First-principles data

transition-state theory on r2SCAN+rVV10 run on Si(100)-2×1 fully covered by H–Si–Si–OH dimers with the same orientation along the row, reaction Si-H* + MoO2Cl2 → Si-(MoO2Cl2·H)*, 10 Pa gas pressure, 1.18 nm² cell (remark: this method missed its lab check on sticking probabilities; the product can fall back, so it assumes a further step that takes 1 s; with estimated vibrations) finished: common logarithm of the net per-site reaction rate in s⁻¹ at 150 °C, competition from other reactions ignored = -3.6, common logarithm of the net per-site reaction rate in s⁻¹ at 250 °C, competition from other reactions ignored = -5.6, common logarithm of the net per-site reaction rate in s⁻¹ at 350 °C, competition from other reactions ignored = -7.0, common logarithm of the net per-site reaction rate in s⁻¹ at 450 °C, competition from other reactions ignored = -8.0
transition-state theory on r2SCAN+rVV10 run on amorphous Al2O3 with 7.2 OH per nm², reaction O-H* + MoO2Br2 → O-MoO2Br* + HBr at a full inhibitor layer of aniline (bound by aniline + OH* → C6H6N* + H2O; 4.5 per nm²), 1.11 nm² cell, gas at 10 Pa (remark: not checked against measurements; from a constrained structure, not a true saddle; one patch of a glass that a learned potential made; the slab has a lower form; the top may be a constrained point on the way into the layer; with estimated vibrations) finished: common logarithm of the net per-site reaction rate in s⁻¹ at 250 °C, competition from other reactions ignored = -14.3, common logarithm of the net per-site reaction rate in s⁻¹ at 400 °C, competition from other reactions ignored = -11.4, common logarithm of the net per-site reaction rate in s⁻¹ at 550 °C, competition from other reactions ignored = -9.4
transition-state theory on r2SCAN+rVV10 run on bare (0001) face of ruthenium, reaction [C4H9S]* + Ru(cymene)(chd) → [C4H9S]Ru(cymene)* + chd (Ru(cymene)(chd) = (1,3-cyclohexadiene)(p-cymene)ruthenium) at a full inhibitor layer of butanethiol (bound by BuSH → C4H9S* + ½ H2; 5.7 per nm²), less one molecule per cell,, 10 Pa gas pressure, 1.57 nm² cell (remark: not checked against measurements; from a constrained structure, not a true saddle; its electronic state is in doubt; the final products' energy is unknown; with estimated vibrations) finished: common logarithm of the net per-site reaction rate in s⁻¹ at 150 °C, competition from other reactions ignored = -50.1, common logarithm of the net per-site reaction rate in s⁻¹ at 250 °C, competition from other reactions ignored = -41.1, common logarithm of the net per-site reaction rate in s⁻¹ at 350 °C, competition from other reactions ignored = -34.9
transition-state theory on rev-vdW-DF2//r2SCAN+rVV10 run on amorphous Si3N4 surface with 4.3 NH2 nm⁻² and 4.3 NH nm⁻², reaction [C5HF6O2]* + Ru(tmm)(CO)3 → [C5HF6O2]Ru(tmm)(CO)2* + CO (Ru(tmm)(CO)3 = tricarbonyl(trimethylenemethane)ruthenium) at a full inhibitor layer of hexafluoroacetylacetone (enol) (bound by Hhfac + NH2* → C5HO2F6* + NH3; 1.7 per nm²), 10 Pa gas pressure, 1.16 nm² cell (remark: not checked against measurements; its edge-sharing tetrahedra may be unusually reactive; one patch of a glass that a learned potential made; the slab has a lower form; with estimated vibrations) finished: common logarithm of the net per-site reaction rate in s⁻¹ at 150 °C, competition from other reactions ignored = -22.1, common logarithm of the net per-site reaction rate in s⁻¹ at 250 °C, competition from other reactions ignored = -17.9, common logarithm of the net per-site reaction rate in s⁻¹ at 350 °C, competition from other reactions ignored = -15.0
transition-state theory on r2SCAN+rVV10 run on SiOCH, modeled as methylated amorphous SiO2 with 2.8 Si-CH3 and 1.4 OH per nm², reaction Hacac → acac* + H* (by O-H scission, opening one of the surface's Si-O bonds; Hacac = acetylacetone (enol)), 10 Pa gas pressure, 1.45 nm² cell (remark: this method missed its lab check on sticking probabilities; a lower path may exist; one patch of a glass that a learned potential made; the slab may have a lower form; with estimated vibrations) finished: common logarithm of the net per-site reaction rate in s⁻¹ at 150 °C, competition from other reactions ignored = -12.4, common logarithm of the net per-site reaction rate in s⁻¹ at 250 °C, competition from other reactions ignored = -10.3, common logarithm of the net per-site reaction rate in s⁻¹ at 350 °C, competition from other reactions ignored = -8.8, common logarithm of the net per-site reaction rate in s⁻¹ at 450 °C, competition from other reactions ignored = -8.0
transition-state theory on rev-vdW-DF2//r2SCAN+rVV10 run on wurtzite CoO(0001) with 5.7 bridging OH per nm² (a model of native cobalt oxide), reaction Ru(EtCp)2 → C14H17Ru* + H* (by C-H scission; Ru(EtCp)2 = bis(ethylcyclopentadienyl)ruthenium) at a full inhibitor layer of butanethiol (bound by BuSH + OH* → C4H9S* + H2O; 5.7 per nm²), 10 Pa gas pressure, 1.40 nm² cell (remark: not checked against measurements; from a constrained structure, not a true saddle; the final products' energy is unknown; this method nearly closes the oxide's gap; with estimated vibrations) finished: common logarithm of the net per-site reaction rate in s⁻¹ at 150 °C, competition from other reactions ignored = -75.9, common logarithm of the net per-site reaction rate in s⁻¹ at 250 °C, competition from other reactions ignored = -61.6, common logarithm of the net per-site reaction rate in s⁻¹ at 350 °C, competition from other reactions ignored = -51.9
transition-state theory on optB88-vdW//r2SCAN+rVV10 run on bare (110) face of tungsten, reaction SiMe2(NMe2)2 → C6H17N2Si* + H* (by C-H scission; SiMe2(NMe2)2 = bis(dimethylamino)dimethylsilane), 10 Pa gas pressure, 1.13 nm² cell (remark: r2SCAN+rVV10 missed its lab check on sticking probabilities; assumes that the H is carried off; with estimated vibrations) finished: common logarithm of the net per-site reaction rate in s⁻¹ at 150 °C, competition from other reactions ignored = 4.3, common logarithm of the net per-site reaction rate in s⁻¹ at 250 °C, competition from other reactions ignored = 4.3, common logarithm of the net per-site reaction rate in s⁻¹ at 350 °C, competition from other reactions ignored = 4.2, common logarithm of the net per-site reaction rate in s⁻¹ at 450 °C, competition from other reactions ignored = 4.1
transition-state theory on optB88-vdW//r2SCAN+rVV10 run on 2×1 reconstruction of the Si0.5Ge0.5 (100) surface terminated with one hydrogen per dimerized atom, reaction aniline → NHPh* + H* (by N-H scission, opening one of the surface's Si-Ge bonds), 10 Pa gas pressure, 1.22 nm² cell (remark: r2SCAN+rVV10 missed its lab check on sticking probabilities; one random arrangement of the alloy; the product can fall back, so it assumes a further step that takes 1 s) finished: common logarithm of the net per-site reaction rate in s⁻¹ at 150 °C, competition from other reactions ignored = -6.4, common logarithm of the net per-site reaction rate in s⁻¹ at 250 °C, competition from other reactions ignored = -7.6, common logarithm of the net per-site reaction rate in s⁻¹ at 350 °C, competition from other reactions ignored = -8.5, common logarithm of the net per-site reaction rate in s⁻¹ at 450 °C, competition from other reactions ignored = -9.1
transition-state theory on HSE06-D3(BJ)//r2SCAN+rVV10 run on a-HfO2 slab with 6.7 surface OH per nm², reaction HfCl4 → HfCl3* + Cl* at a full inhibitor layer of aniline (bound by aniline + OH* → C6H6N* + H2O; 4.2 per nm²), 10 Pa gas pressure, 1.19 nm² cell (remark: not checked against measurements; an unconfirmed saddle; one patch of a glass that a learned potential made; other bonds change too; the product can fall back, so it assumes a further step that takes 1 s; with estimated vibrations) finished: common logarithm of the net per-site reaction rate in s⁻¹ at 150 °C, competition from other reactions ignored = -23.2, common logarithm of the net per-site reaction rate in s⁻¹ at 250 °C, competition from other reactions ignored = -21.4, common logarithm of the net per-site reaction rate in s⁻¹ at 350 °C, competition from other reactions ignored = -20.1
transition-state theory on rev-vdW-DF2//r2SCAN+rVV10 run on bare TiN(100), reaction RuO4 → RuO3* + O* at a full inhibitor layer of isopropanol (bound by iPrOH → C3H7O* + ½ H2; 5.0 per nm²), 1.78 nm² cell, gas at 10 Pa (remark: not checked against measurements; from a constrained structure, not a true saddle; its electronic state is in doubt; other bonds change too; the product can fall back, so it assumes a further step that takes 1 s; with estimated vibrations) finished: common logarithm of the net per-site reaction rate in s⁻¹ at 150 °C, competition from other reactions ignored = -7.5, common logarithm of the net per-site reaction rate in s⁻¹ at 250 °C, competition from other reactions ignored = -5.9, common logarithm of the net per-site reaction rate in s⁻¹ at 350 °C, competition from other reactions ignored = -4.8
transition-state theory on rev-vdW-DF2//r2SCAN+rVV10 run on a-TiO2 slab with 4.1 surface OH per nm², reaction [C2H5O]* + HfCl4 → Cl* + [C2H5O]HfCl3 at a full inhibitor layer of ethanol (bound by EtOH + OH* → C2H5O* + H2O; 4.1 per nm²), less one molecule per cell,, 10 Pa gas pressure, 1.46 nm² cell (remark: not checked against measurements; a higher saddle may lie on the way; in the adsorbed product the ligand only bridges to the surface; no saddle was found; one patch of a glass that a learned potential made; the product can fall back, so it assumes a further step that takes 1 s; the products lie above the transition state; with estimated vibrations) finished: common logarithm of the net per-site reaction rate in s⁻¹ at 150 °C, competition from other reactions ignored = 0.6, common logarithm of the net per-site reaction rate in s⁻¹ at 250 °C, competition from other reactions ignored = 3.9, common logarithm of the net per-site reaction rate in s⁻¹ at 350 °C, competition from other reactions ignored = 4.1
transition-state theory on optB88-vdW//r2SCAN+rVV10 run on bare (111) face of copper, reaction [C4H9S]* + MoCl5 → Cl* + [C4H9S]MoCl4 at a full inhibitor layer of butanethiol (bound by BuSH → C4H9S* + ½ H2; 6.1 per nm²), less one molecule per cell,, 10 Pa gas pressure, 1.48 nm² cell (remark: not checked against measurements; each molecule is taken to wait as the bound ion; from a constrained structure, not a true saddle; the adsorbed precursor is ionized, so this holds only at about one per cell; the top may be a constrained point on the way into the layer; with estimated vibrations) finished: common logarithm of the net per-site reaction rate in s⁻¹ at 250 °C, competition from other reactions ignored = 4.1, common logarithm of the net per-site reaction rate in s⁻¹ at 400 °C, competition from other reactions ignored = 4.1, common logarithm of the net per-site reaction rate in s⁻¹ at 550 °C, competition from other reactions ignored = 4.0
transition-state theory on rev-vdW-DF2//r2SCAN+rVV10 run on bare Mo(110), reaction [C4H4N]* + Mo(CO)6 → [C4H4N]Mo(CO)5* + CO at a full inhibitor layer of pyrrole (bound by pyrrole → C4H4N* + ½ H2; 4.6 per nm²), 1.54 nm² cell, gas at 10 Pa (remark: not checked against measurements; with estimated vibrations) finished: common logarithm of the net per-site reaction rate in s⁻¹ at 150 °C, competition from other reactions ignored = -9.5, common logarithm of the net per-site reaction rate in s⁻¹ at 250 °C, competition from other reactions ignored = -8.4, common logarithm of the net per-site reaction rate in s⁻¹ at 350 °C, competition from other reactions ignored = -7.6
transition-state theory on optB88-vdW//r2SCAN+rVV10 run on Cu2O(100) with a bridging OH density of 5.6 nm⁻², as a model of the native oxide on Cu, reaction Zr(NMe2)4 → Zr(NMe2)3* + NMe2* (with further changes of bonds; Zr(NMe2)4 = tetrakis(dimethylamido)zirconium), 10 Pa gas pressure, 1.43 nm² cell (remark: r2SCAN+rVV10 missed its lab check on sticking probabilities; crowded by its periodic images; includes a rearrangement of the surface; other bonds change too; the product can fall back, so it assumes a further step that takes 1 s; the saddle may be that of another motion; with estimated vibrations) finished: common logarithm of the net per-site reaction rate in s⁻¹ at 150 °C, competition from other reactions ignored = 2.7, common logarithm of the net per-site reaction rate in s⁻¹ at 250 °C, competition from other reactions ignored = -1.5, common logarithm of the net per-site reaction rate in s⁻¹ at 350 °C, competition from other reactions ignored = -4.3, common logarithm of the net per-site reaction rate in s⁻¹ at 450 °C, competition from other reactions ignored = -6.3
transition-state theory on rev-vdW-DF2//r2SCAN+rVV10 run on a-Ta2O5 slab with 4.7 surface OH per nm², reaction MoCl5 → MoCl4* + Cl* at a full inhibitor layer of ethanol (bound by EtOH + OH* → C2H5O* + H2O; 4.7 per nm²), 10 Pa gas pressure, 1.27 nm² cell (remark: not checked against measurements; an unconfirmed saddle; in the adsorbed product the ligand only bridges to the surface; one patch of a glass that a learned potential made; the product can fall back, so it assumes a further step that takes 1 s; the slab has a lower form; with estimated vibrations) finished: common logarithm of the net per-site reaction rate in s⁻¹ at 250 °C, competition from other reactions ignored = -14.6, common logarithm of the net per-site reaction rate in s⁻¹ at 400 °C, competition from other reactions ignored = -14.3, common logarithm of the net per-site reaction rate in s⁻¹ at 550 °C, competition from other reactions ignored = -14.1
transition-state theory on optB88-vdW//r2SCAN+rVV10 run on amorphous MoO3 with 4.1 × 10¹⁴ OH/cm² (model of Mo native oxide), reaction O-H* + MoCl5 → O-MoCl4* + HCl at a full inhibitor layer of 3-hexyne (bound by hexyne + H* → C6H11*; 2.7 per nm²), less one molecule per cell,, 10 Pa gas pressure, 1.46 nm² cell (remark: not checked against measurements; from a constrained structure, not a true saddle; one patch of a glass that a learned potential made; the constraint may raise the top; the products lie above the transition state; with estimated vibrations) finished: common logarithm of the net per-site reaction rate in s⁻¹ at 250 °C, competition from other reactions ignored = 3.8, common logarithm of the net per-site reaction rate in s⁻¹ at 400 °C, competition from other reactions ignored = 3.3, common logarithm of the net per-site reaction rate in s⁻¹ at 550 °C, competition from other reactions ignored = 2.8
transition-state theory on HSE06-D3(BJ)//r2SCAN+rVV10 run on a-Si2N2O surface with 1.7 NH2 nm⁻², 3.4 OH nm⁻² and 3.4 NH nm⁻², reaction O-H* + SiH3Me → O-SiH2Me* + H2 (SiH3Me = methylsilane), 10 Pa gas pressure, 1.18 nm² cell (remark: r2SCAN+rVV10 missed its lab check on sticking probabilities; its edge-sharing tetrahedra may be unusually reactive; one patch of a glass that a learned potential made; the slab has a lower form) finished: common logarithm of the net per-site reaction rate in s⁻¹ at 150 °C, competition from other reactions ignored = -9.9, common logarithm of the net per-site reaction rate in s⁻¹ at 250 °C, competition from other reactions ignored = -7.9, common logarithm of the net per-site reaction rate in s⁻¹ at 350 °C, competition from other reactions ignored = -6.5, common logarithm of the net per-site reaction rate in s⁻¹ at 450 °C, competition from other reactions ignored = -5.5
transition-state theory on ωB97M-V//r2SCAN+rVV10 run on OH-terminated 4H-SiC(0001) (one OH per surface Si atom), reaction O-H* + Ru(EtCp)2 → O-Ru(EtCp)* + EtCpH (Ru(EtCp)2 = bis(ethylcyclopentadienyl)ruthenium), 10 Pa gas pressure, 0.98 nm² cell (remark: r2SCAN+rVV10 missed its lab check on sticking probabilities; a higher saddle may lie on the way; crowded by its periodic images; on the hexagonally stacked one of this polytype's two terraces; the saddle covers only part of the step) finished: common logarithm of the net per-site reaction rate in s⁻¹ at 150 °C, competition from other reactions ignored = -28.1, common logarithm of the net per-site reaction rate in s⁻¹ at 250 °C, competition from other reactions ignored = -23.2, common logarithm of the net per-site reaction rate in s⁻¹ at 350 °C, competition from other reactions ignored = -19.8, common logarithm of the net per-site reaction rate in s⁻¹ at 450 °C, competition from other reactions ignored = -17.3
transition-state theory on optB88-vdW//r2SCAN+rVV10 run on pristine TiC(100), reaction HfCl4 → HfCl3* + Cl* at a full inhibitor layer of butanethiol (bound by BuSH → C4H9S* + H*; 2.5 per nm²), less one molecule per cell,, 10 Pa gas pressure, 1.21 nm² cell (remark: not checked against measurements; the product can fall back, so it assumes a further step that takes 1 s; with estimated vibrations) finished: common logarithm of the net per-site reaction rate in s⁻¹ at 150 °C, competition from other reactions ignored = -12.5, common logarithm of the net per-site reaction rate in s⁻¹ at 250 °C, competition from other reactions ignored = -9.9, common logarithm of the net per-site reaction rate in s⁻¹ at 350 °C, competition from other reactions ignored = -8.2
transition-state theory on rev-vdW-DF2//r2SCAN+rVV10 run on amorphous WO3 with 4.1 OH/nm² (model of the native oxide on W), reaction O-H* + HfCp2Cl2 → O-Hf(C5H5)2Cl* + HCl (HfCp2Cl2 = dichlorobis(cyclopentadienyl)hafnium), 10 Pa gas pressure, 1.46 nm² cell (remark: this method missed its lab check on sticking probabilities; a lower path may exist; a structure isn't fully relaxed; one patch of a glass that a learned potential made) finished: common logarithm of the net per-site reaction rate in s⁻¹ at 150 °C, competition from other reactions ignored = 1.2, common logarithm of the net per-site reaction rate in s⁻¹ at 250 °C, competition from other reactions ignored = 0.5, common logarithm of the net per-site reaction rate in s⁻¹ at 350 °C, competition from other reactions ignored = 0.1, common logarithm of the net per-site reaction rate in s⁻¹ at 450 °C, competition from other reactions ignored = -0.2
transition-state theory on r2SCAN+rVV10 run on hydroxylated ZrO2(-111) in the monoclinic phase, with 4.5 bridging OH/nm², reaction O-H* + Mo(MeCp)(CO)2(NO) → O-Mo(CO)2(NO)* + MeCpH (Mo(MeCp)(CO)2(NO) = dicarbonyl(methylcyclopentadienyl)(nitrosyl)molybdenum), 10 Pa gas pressure, 1.33 nm² cell (remark: this method missed its lab check on sticking probabilities; with estimated vibrations) finished: common logarithm of the net per-site reaction rate in s⁻¹ at 150 °C, competition from other reactions ignored = -1.2, common logarithm of the net per-site reaction rate in s⁻¹ at 250 °C, competition from other reactions ignored = -1.3, common logarithm of the net per-site reaction rate in s⁻¹ at 350 °C, competition from other reactions ignored = -1.3, common logarithm of the net per-site reaction rate in s⁻¹ at 450 °C, competition from other reactions ignored = -1.4
transition-state theory on optB88-vdW//r2SCAN+rVV10 run on clean (001) surface of C54-TiSi2, reaction Hf(NEtMe)4 → C12H31HfN4* + H* (by C-H scission, with further changes of bonds; Hf(NEtMe)4 = tetrakis(ethylmethylamido)hafnium), 10 Pa gas pressure, 1.57 nm² cell (remark: r2SCAN+rVV10 missed its lab check on sticking probabilities; assumes that the H is carried off; includes a rearrangement of the surface; other bonds change too; the slab has a lower form) finished: common logarithm of the net per-site reaction rate in s⁻¹ at 150 °C, competition from other reactions ignored = -0.4, common logarithm of the net per-site reaction rate in s⁻¹ at 250 °C, competition from other reactions ignored = 1.9, common logarithm of the net per-site reaction rate in s⁻¹ at 350 °C, competition from other reactions ignored = 3.4, common logarithm of the net per-site reaction rate in s⁻¹ at 450 °C, competition from other reactions ignored = 3.9